Simulation summary

the reaction CH2CHNH* → CH2CHN* + H* on Al/Ni-terminated NiAl(110)
functional: RPBE//rev-vdW-DF2
remark: not checked against measurements
ΔEr (each adsorbed species calculated separately): -0.01 eV

elementary step CH2CHCHCH2O* + * → CH2CHCHCH2* + O* on Rh(211)
functional: r2SCAN+rVV10//rev-vdW-DF2
remark: not checked against measurements; the slab's lower magnetic state isn't used
ΔEr (each adsorbed species calculated separately): -0.82 eV

the reaction Ti(N(CH3)2)N* → Ti(N(CH3)2)* + N* on N/Ti-terminated TiN(100)
functional: RPBE//rev-vdW-DF2
remark: this method puts whole depositions too far uphill
ΔEr (each adsorbed species calculated separately): 3.11 eV

reaction H2* + I* → HI* + H* on Al-terminated θ-CuAl2(001)
functional: r2SCAN+rVV10//rev-vdW-DF2
remark: not checked against measurements
ΔEr (each adsorbed species calculated separately): 1.55 eV

splitting of Al(C2H5)2Cl* into Al(C2H5)Cl* + C2H5* on the mixed aluminum/rhodium-terminated RhAl(110) surface
functional: RPBE//rev-vdW-DF2
remark: this method puts whole depositions too far uphill
ΔEr (each adsorbed species calculated separately): -0.26 eV

the reaction AlHCl2* → AlHCl* + Cl* on W(110)
functional: r2SCAN+rVV10//rev-vdW-DF2
remark: this method puts whole depositions too far uphill
ΔEr (each adsorbed species calculated separately): -0.42 eV

reaction SiI* → I* + Si* on Si-terminated hexagonal MoSi2(10-11)
functional: rev-vdW-DF2
remark: not checked against measurements; the surface itself rearranges
ΔEr (each adsorbed species calculated separately): -0.34 eV

the reaction CH3CCH2* → CH3CCH* + H* on Al-terminated Al3Ti(110)
functional: optB88-vdW//rev-vdW-DF2
remark: not checked against measurements
ΔEr (each adsorbed species calculated separately): -0.17 eV

adsorbate-free Mo(110), reaction TiCl4 → TiCl3* + Cl* (dissociative adsorption), in-plane supercell area 1.12 nm²
functional: r2SCAN+rVV10
remark: not checked against measurements; the path is probably at a poor site
product energy referenced to the separated reactants: -3.61 eV

amorphous SiO2 with 1.4 free OH per nm², etch step (*O)3Si(OH) + HF(g) + HF(g) → (*O)2SiF(OH) + *OH + HF(g) (HF breaking the Si-O back bond, with a second HF as the proton's relay), at the Si that starts bonded to O at 1.62, O at 1.64, O at 1.64 and O at 1.66 Å, whose 1.66 Å bond breaks, 1.45 nm² cell
functional: HSE06-D3(BJ)//r2SCAN+rVV10
remark: not checked against measurements; one patch of a glass that a learned potential made; one site of one small amorphous model; other bonds change too; the surface is metastable, as it has a lower form
reaction energy from separated reactants to separated products: -2.13 eV
reaction energy from separated reactants to adsorbed products: -2.68 eV
E_des of the gaseous product: 0.54 eV

acac ligand loss from AlH(acac)* to give AlH* and acac* on IrAl(110) with Al/Ir termination, acac: acetylacetonate
functional: RPBE//rev-vdW-DF2
remark: this method puts whole depositions too far uphill; a bond is so stretched that an adsorbate may be little more than its pieces
ΔEr (each adsorbed species calculated separately): 2.38 eV

the reaction cyclo[C(CHCH3)CHCHCHCH]* + O* → cyclo[C(CHCH2)CHCHCHCH]* + OH* on Ir(211)
functional: RPBE//rev-vdW-DF2
remark: not checked against measurements
ΔEr (each adsorbed species calculated separately): -0.25 eV

reaction CH3N* → CH2N* + H* on Ru/Si-terminated CsCl-type RuSi(110)
functional: r2SCAN+rVV10//rev-vdW-DF2
remark: not checked against measurements
ΔEr (each adsorbed species calculated separately): 0.21 eV

cleavage of hydrogen from surface-bound CH3CH2CH2, with CH3CHCH2 and H both staying adsorbed, on C54-TiSi2(111) terminated by silicon
functional: optB88-vdW//rev-vdW-DF2
remark: not checked against measurements
ΔEr (each adsorbed species calculated separately): 0.40 eV

the reaction RuF5* → RuF4* + F* on Al-terminated RuAl(100)
functional: r2SCAN+rVV10//rev-vdW-DF2
remark: this method puts whole depositions too far uphill
ΔEr (each adsorbed species calculated separately): -1.80 eV

formation of CH3NCH* and H* from CH3NCH2* on the Mo/N-terminated β-Mo2N(001) slab
functional: optB88-vdW//rev-vdW-DF2
remark: not checked against measurements
ΔEr (each adsorbed species calculated separately): -0.01 eV